DFT results

| formula | symmetry | case | method | result |
|---|---|---|---|---|
| Zr5InBi3 | P63/mcm | - | DFT-r2SCAN | density 9.56 g/cm³; energy above competing phases -18 meV/atom; cohesive energy 4.67 eV/atom; states at Fermi level 0.41 per eV per atom |
| AuY | Cmcm, orthorhombic | - | DFT-r2SCAN | density 9.98 g/cm³; energy above competing phases -92 meV/atom; cohesive energy 4.73 eV/atom; states at Fermi level 0.71 per eV per atom |
| Sc2PCl2 | P-3m1, trigonal | - | DFT-r2SCAN | density 2.89 g/cm³; energy above competing phases -46 meV/atom; cohesive energy 4.92 eV/atom; states at Fermi level 0.28 per eV per atom |
| GaTb4S3 | Pm-3m, cubic | - | DFT-r2SCAN | density 7.44 g/cm³; energy above competing phases -7 meV/atom; states at Fermi level 0.23 per eV per atom |
| NdCsS2 | P6_3/mmc, hexagonal | - | r²SCAN+rVV10 | density 4.60 g/cm³; energy above competing phases -145 meV/atom |
| Mo4AlMg3N8 | P6_3/mmc, hexagonal | - | DFT-r2SCAN | density 6.49 g/cm³; energy above competing phases 89 meV/atom; cohesive energy 5.33 eV/atom; states at Fermi level 0.24 per eV per atom |
| Al3RhSc3Ge2 | P-62m, hexagonal | - | r²SCAN+rVV10 | density 4.97 g/cm³; energy above competing phases -43 meV/atom; cohesive energy 5.14 eV/atom; states at Fermi level 0.30 per eV per atom |
| Ti32ON40 | I4/m, tetragonal | without spin polarization | DFT-r2SCAN | density 4.73 g/cm³; cohesive energy 6.42 eV/atom; states at Fermi level 0.221 per eV per atom |